Calculated properties

Within DFT-r2SCAN, Ta₆Mo₅Pt (No. 71) is found to have a heat of formation of -0.3 eV/atom.
Within r2SCAN+rVV10, RhTi₂Se₆ (No. 12) is found to have a modulus of elasticity in shear of 18.8 GPa, a Young's modulus of elasticity of 48.4 GPa, a negative ratio of transverse to axial strain of 0.29, a density ρ of 5.72 g/cc, a bulk modulus B of 32.4 GPa and a universal anisotropy index A^U of 4.0.
Within DFT-r2SCAN, CaMg₂Zn₂Sn₂ (No. 166) is found to have a bare conduction-electron plasma energy E_p of 3.43 eV, a lowest of the three principal unscreened plasma energies of 2.52 eV, a lowest volume plasmon energy E_p of 12.48 eV, an interband absorption edge of 0.40 eV, a solar absorptance α_s (opaque) of 41 % and a visible transmittance T_vis at a film thickness of 10 nm of 11 %.
AgIn₃Sn₂ (No. 65) was studied in DFT-r2SCAN, where its reflectance (λ = 450 nm) equals 88 %, its reflectance (λ = 550 nm) equals 87 %, its reflectance (λ = 633 nm) equals 87 % and its reflectance (λ = 650 nm) equals 87 %.
Within DFT-r2SCAN, La₃Fe₂N₆ (No. 139) is found to have a d ln μ/d ln V of the magnetic moment μ of 0.96 and a bulk modulus B of 151 GPa.
Within DFT-r2SCAN, MgPd₃Au (No. 15) is found to have a density of states at the Fermi energy of 0.35 per eV per atom.
CuGaTeS (No. 9) was studied in DFT-r2SCAN, where its 11 component of the elastic stiffness tensor in Voigt notation equals 116 GPa, its 12 component of the elastic stiffness tensor in Voigt notation equals 31.0 GPa, its 13 component of the elastic stiffness tensor in Voigt notation equals 54.5 GPa, its 22 component of the elastic stiffness tensor in Voigt notation equals 115 GPa, its 23 component of the elastic stiffness tensor in Voigt notation equals 54.3 GPa and its 33 component of the elastic stiffness tensor in Voigt notation equals 95.7 GPa.
K₃Nb₂AsSe₁₁ (No. 9) was studied in DFT-HSE06, where its calculated bandgap equals 1.9 eV.
Within r2SCAN+rVV10, K₃Sn₂Br₇ (No. 139) is found to have an energy above the ground-state hull of 92 meV per atom, a cohesive energy E_c of 3.00 eV/atom, a density ρ of 3.31 g/cc and a formation energy with SOC of -1.324 eV/atom.
NaLi₂YCl₆ (No. 146) was studied in DFT-r2SCAN, where its energy above the ground-state hull equals 5 meV per atom, its cohesive energy E_c equals 3.91 eV/atom and its density ρ equals 2.44 g/cc.
Within DFT-r2SCAN, ScZr5Ru6 (Cmmm) is found to have a Zr–Ru nearest-neighbor distance of 2.80 Å and a Sc–Ru nearest-neighbor distance of 2.82 Å.
Within DFT-r2SCAN, Ca₄Mg₃Ag (No. 123) is found to have a bare conduction-electron plasma energy E_p of 5.24 eV, a lowest of the three principal unscreened plasma energies of 4.94 eV, a lowest volume plasmon energy E_p of 9.71 eV, a plasmonic quality factor −ε_1/ε_2 at 633 nm of 0.89, a solar absorptance α_s (opaque) of 29 % and a visible transmittance T_vis at a film thickness of 10 nm of 46 %.